Simulation summary

lithium silver fluoride (LiAg4F5) [P3m1]
functional: r²SCAN
crystallographic density D_x: 6.55 g/cc
decomposition energy ΔE_d (compound minus competing phases): 62 meV per atom
cohesive energy of the solid: 3.24 eV per atom

iridium germanide (IrGe) [Pnma]
functional: r²SCAN
crystallographic density D_x: 14.07 g/cc
decomposition energy ΔE_d (compound minus competing phases): -15 meV per atom
cohesive energy of the solid: 5.84 eV per atom
electronic density of states at the Fermi level N(E_F): 0.52 per eV per atom

lutetium vanadium oxide (LuVO3) [Pnma]
functional: r2SCAN+U
crystallographic density D_x: 8.31 g/cc
decomposition energy ΔE_d (compound minus competing phases): -21 meV per atom

intermetallic Sc4PdZn3 [P4/mmm]
functional: r²SCAN
crystallographic density D_x: 5.46 g/cc
decomposition energy ΔE_d (compound minus competing phases): 0 meV per atom
cohesive energy of the solid: 3.61 eV per atom
electronic density of states at the Fermi level N(E_F): 0.70 per eV per atom